Simulation summary

r2SCAN+SOC predicts that hafnium zirconium vanadium nitride (HfZrVN2) [R3m] (in the unit cell of HfZrNbN2) has a N(E) within ~0.2 eV of E_F of 0.507 states/eV per atom.
GGA-PBEsol gives Ba2SiAl [R3m] a N(E) within ~0.2 eV of E_F of 0.958 states/eV per atom, an average electron speed at the Fermi level of 3.497 10⁵ m/s, a Voigt–Reuss–Hill shear modulus of 10.77 GPa, an E_VRH of 27.94 GPa, an elastic modulus C11 of 69.24 GPa and an elastic modulus C12 of 20.47 GPa.
r²SCAN gives nickel tantalum antimonide (Ni6TaSb) [Cmmm] (in the unit cell of Ni6BiSb) a N(E) within ~0.2 eV of E_F of 0.579 states/eV per atom.
HISS gives 2H-NbS2 [P63/mmc] a N(E) within ~0.2 eV of E_F of 0.752 states/eV per atom.
HSE12 gives ordered Hf0.5Zr1.5CN [Pmmm] a N(E) within ~0.2 eV of E_F of 0.175 states/eV per atom.
AM05 predicts that intermetallic NbCu2Zn3 [P4/mmm] has a N(E) within ~0.2 eV of E_F of 0.367 states/eV per atom.
rSCAN predicts that CrB-type NbB [Cmcm] has a N(E) within ~0.2 eV of E_F of 0.233 states/eV per atom and an average electron speed at the Fermi level of 6.080 10⁵ m/s.
GGA-PBEsol gives ordered Ba0.5Ca0.5AgSn [Imm2] ((100) in-plane biaxial strain of -2.25%) a N(E) within ~0.2 eV of E_F of 0.350 states/eV per atom, a total energy per atom referenced to zero strain of 6.739 meV/atom and an average in-plane stress (tensile positive) of -1.946 GPa.
HISS gives A15 PtV3 [Pm-3n] (+1.5% strain along the [110] axis, no transverse cell relaxation) a N(E) within ~0.2 eV of E_F of 0.813 states/eV per atom, a total energy per atom referenced to zero strain of 3.752 meV/atom and a uniaxial stress σ (positive in tension) of 5.968 GPa.
r2SCAN+rVV10 predicts that barium iridium nickel arsenide (BaIrNiAs2) [I-4m2] has a N(E) within ~0.2 eV of E_F of 0.869 states/eV per atom.
N12 predicts that Y2ZrCu3 [P-3m1] has a N(E) within ~0.2 eV of E_F of 1.163 states/eV per atom.
mBEEF gives hafnium cobalt nitride (Hf2CoN) [Cmcm] a N(E) within ~0.2 eV of E_F of 0.612 states/eV per atom.
GGA-PBEsol predicts that Ag3Cu [I4/mmm] has a N(E) within ~0.2 eV of E_F of 0.278 states/eV per atom and an average electron speed at the Fermi level of 12.53 10⁵ m/s.
OFR2 predicts that TiVGe [I4/mmm] (+0.5% uniaxial strain along [100]) has a N(E) within ~0.2 eV of E_F of 0.553 states/eV per atom.
rev-vdW-DF2 gives intermetallic Nb3Mo3RuRh [Pmm2] a N(E) within ~0.2 eV of E_F of 1.033 states/eV per atom.
GGA-PBEsol predicts that barium titanium arsenide (BaTiAs2) [P63/mmc] ((0001) in-plane biaxial strain of +1.2%) has a N(E) within ~0.2 eV of E_F of 0.297 states/eV per atom, a total energy per atom referenced to zero strain of 1.885 meV/atom and an average in-plane stress (tensile positive) of 0.983 GPa.
WC predicts that intermetallic Sc2ZnAl [Fm-3m] has a N(E) within ~0.2 eV of E_F of 0.643 states/eV per atom and an average electron speed at the Fermi level of 3.338 10⁵ m/s.
r²SCAN predicts that intermetallic HfPd6In [P4/mmm] has a N(E) within ~0.2 eV of E_F of 0.302 states/eV per atom.
GGA-PBEsol gives strontium silver silicide (SrAg2Si2) [I4/mmm] (in the unit cell of SrAg2Zn2) a N(E) within ~0.2 eV of E_F of 0.332 states/eV per atom, a direction-averaged Drude plasma frequency of 5.367 eV, an intraband plasma frequency ω_p (E ∥ ab) of 4.884 eV, a c-axis unscreened plasma energy of 6.221 eV, a direction-averaged ρλ of 14.35 10⁻¹⁶ Ω m² and a resistivity–mean free path product in the basal plane of 17.02 10⁻¹⁶ Ω m².
r2SCAN-L gives intermetallic ZrTiNi [P4/nmm] (in the unit cell of ZrTiPd) a N(E) within ~0.2 eV of E_F of 1.189 states/eV per atom.
rSCAN gives CdY2Ag [P4/mmm] (+2.4% biaxial strain in the (001) plane) a N(E) within ~0.2 eV of E_F of 0.723 states/eV per atom and an average electron speed at the Fermi level of 4.083 10⁵ m/s.
optPBE-vdW predicts that strontium iridium germanide (SrIr2Ge2) [I4/mmm] has a N(E) within ~0.2 eV of E_F of 0.268 states/eV per atom.
DFT-LDA gives intermetallic Hf4PtPd [P4/mmm] (under uniaxial strain of -2.4% in the [001] direction) a N(E) within ~0.2 eV of E_F of 0.528 states/eV per atom.
SCAN gives Co3Si [Pm-3m] a N(E) within ~0.2 eV of E_F of 0.609 states/eV per atom, an average electron speed at the Fermi level of 3.410 10⁵ m/s, a spin polarisation of the electronic states near the Fermi level of -23.12 % and a maximum site-projected spin moment of 1.570 μB.
r2SCAN+SOC predicts that ordered Hf0.5Ti0.5Au [P4mm] (5 GPa) has a N(E) within ~0.2 eV of E_F of 0.479 states/eV per atom and an average electron speed at the Fermi level of 4.543 10⁵ m/s.
HSEsol gives intermetallic NbCu2 [I4/mmm] a N(E) within ~0.2 eV of E_F of 0.631 states/eV per atom and an average electron speed at the Fermi level of 5.988 10⁵ m/s.
HSE predicts that Zr2NbCN2 [I4mm] has a N(E) within ~0.2 eV of E_F of 0.266 states/eV per atom.
DFT-LDA predicts that orthorhombic chromium monoboride has a N(E) within ~0.2 eV of E_F of 0.653 states/eV per atom and an average electron speed at the Fermi level of 3.488 10⁵ m/s.
AM05 predicts that Ga3BN3As [P3m1] has a N(E) within ~0.2 eV of E_F of 0.120 states/eV per atom.
GGA-PBEsol predicts that tricopper germanide [Pm-3m] has a N(E) within ~0.2 eV of E_F of 0.317 states/eV per atom, an average electron speed at the Fermi level of 9.692 10⁵ m/s, a Voigt–Reuss–Hill shear modulus of 50.89 GPa, an E_VRH of 137.4 GPa, an elastic modulus C11 of 203.8 GPa and an elastic modulus C12 of 126.5 GPa.
PBEsol+D3(BJ) gives beryllium selenide (BeSe2) [C2/m] a N(E) within ~0.2 eV of E_F of 0.218 states/eV per atom and an average electron speed at the Fermi level of 4.470 10⁵ m/s.
r²SCAN gives ordered Ga0.25Al0.75P0.25Sb0.75 [R3m] a N(E) within ~0.2 eV of E_F of 0.029 states/eV per atom.